Calculated properties

alpha-aluminum oxide [No. 167], C_Al–Zn_Al center, charge -1, spin 1/2, about C1 symmetry, nucleus: Al with 6 O at 1.75 to 2.06 Å, 3.1 Å from the atom with the most spin
functional: DD-PBE0 on HSE06 geometries
²⁷Al CQ: -7.99 MHz
integrated spin magnetization in the atom's Voronoi volume: 0.009 electrons

wurtzite aluminum nitride, Zn_Al defect, charge +1, spin 1, about Cs symmetry, nucleus: Al with 4 N at 1.87 to 1.90 Å, 1.9 Å from the atom with the most spin, mean of 2 alike
functional: HSE06 hybrid DFT
²⁷Al CQ: 3.92 MHz
EFG asymmetry (Vxx − Vyy)/Vzz: 0.75
integrated spin magnetization in the atom's Voronoi volume: -0.002 electrons
Ns↑ − Ns↓ in the atom's PAW sphere: -0.003 electrons
p-orbital spin population in the atom's PAW sphere: -0.004 electrons
d-orbital spin population in the atom's PAW sphere: 0.004 electrons